First-principles data

Within DFT (PBE), cubic CdSc2O4 (Fd-3m) is found to have an average electron effective mass of 0.37 m_0.
Within GW (G0W0 from PBE), beta-Li3Sb (on the lattice of Li3Bi) is found to have a calculated energy gap of 1.24 eV. In experiments on unstrained Li3Sb (β, Fm-3m), the band gap is 1.25 eV.
rhombohedral Zr2Nb3C2N3 (R3m) (-2% biaxial strain in the (11-20) plane) was studied in PET-OMat-S (machine-learned potential), where its cell volume per atom equals 11.4 Å³ per atom.
BaZrTe6 (Amm2) (-1.5% biaxial strain in the (001) plane) was studied in PBE+D3(BJ), where its cell volume per atom equals 29.7 Å³ per atom.
orthorhombic TaNbRu5Pt (Pmm2) was studied in DFT (PBE), where its cell volume per atom equals 14.9 Å³ per atom.
spinel CdIn2O4 (Fd-3m) was studied in DFT (PBE), where its Hill-averaged shear modulus GH equals 44.32 GPa, its E_Hill equals 119.1 GPa, its elastic stiffness constant C11 equals 165.3 GPa, its elastic stiffness constant C12 equals 107.2 GPa and its elastic stiffness constant C44 equals 58.84 GPa.
Within DFT (PBEsol), orthorhombic Li2SbNbO6 (Amm2) (remark: doubtful) is found to have an average electron effective mass of 0.86 m_0.
monoclinic Cu2ScAlO4 (C2/m) (+1% uniaxial strain along [010]) was studied in DFT (PBEsol), where its E(ε) − E(0) equals 0.607 meV/atom and its uniaxial stress (tension positive) equals 1.966 GPa.
Within PET-OMat-S (machine-learned potential), Ni3Si (Pm-3m) (remark: without LO-TO splitting) is found to have an ω_max(Γ) of 319 cm^-1.
Within PBE0@PBE, cubic Pb2SbPO6 (Fm-3m) (on the lattice of Ba2SbPO6) is found to have a calculated energy gap of 3.59 eV.
Within DFT (PBEsol), tetragonal Sr2CdFeO4 (I4/mmm) (-1.6% biaxial strain in the (100) plane) is found to have a magnetic moment of 0.39 μB per atom.
monoclinic NiFe (C2/m) (+1.5% biaxial strain in the (001) plane, other dimensions held) was studied in DFT (PBEsol), where its average nearest-neighbor distance equals 2.453 Å, its shortest Fe–neighbor distance in the first coordination shell equals 2.453 Å and its first-shell Fe bond distance (max.) equals 2.569 Å.